Calculations on an H interstitial defect near the Si3N4–GaN(1-100) interface (3.4 Å inside a-Si3N4 from interface 2, coordinated by 1 N (q = +1) or 1 Si (q = -1)) with HISS (remark: one site in one model; shallow levels aren't counted) yield a charge state with minimum formation energy at the GaN VBM of 1 e and a stable charge state at the CBM of GaN of -1 e.